DFT results

RPBE on r2SCAN geometries predicts that W on Si's site in NiSi2 (Fm-3m) (rich limits set by the pure elements or spontaneous vacancies, ignoring other compounds) (remark: not checked against measurements) has a dissolution energy of W from bulk W (Ni-rich) of 1.17 eV and a dissolution energy of W from bulk W (Si-rich) of 1.64 eV. PBEsol on rescaled r2SCAN geometries gives a single C atom inserted into amorphous Ta50Si20N30 (in one cell, at the highest saddle of the easiest endless path, with nearby atoms Si 1.91, Ta 2.11, Ta 2.15, Ta 2.33, Ta 2.53 Å away, without zero-point energy) (remark: not checked against measurements; a cell of the glass isn't fully settled; the settled glass's own saddles weren't calculated, which makes the barrier unsure; a most stable site has a host atom moved to another place, and a lower one may have been missed; for H in metallic glasses such barriers are mostly above the measured ones; a learned potential made the glass) an Ea for diffusion of 2.56 eV.